Simulation summary

Calculations on F_{C} in 4H-CSi (4H polytype, charge +2, spin 1/2, on the quasi-cubic site of C, about Cs symmetry, nucleus: C with 4 Si at 1.87 to 1.89 Å, 4.55 Å from the atom with the most spin, mean of 2 alike) with r2SCAN on HSE06 geometries (remark: this charge is never the stable one; in a test radical the isotropic part was over 25% off the all-electron value) yield an A_iso(¹³C) of 17.6 MHz and a ¹³C anisotropic hyperfine parameter b (A∥ = a + 2b) of 0.56 MHz.
With HSE06, we obtain for the V_{C}–As_{C} pair in diamond (C) (charge +1, spin 1, about D3d symmetry, nucleus: C with 4 C at 1.54 to 1.56 Å, 1.54 Å from the atom with the most spin, mean of 6 alike) an A_iso(¹³C) of -3.83 MHz, a ¹³C anisotropic hyperfine parameter b (A∥ = a + 2b) of 0.53 MHz, a Voronoi spin population of the atom of 0.001 electrons, a spin-up minus spin-down s occupation in the atom's PAW sphere of -0.001 electrons and a p-orbital spin population in the atom's PAW sphere of -0.001 electrons.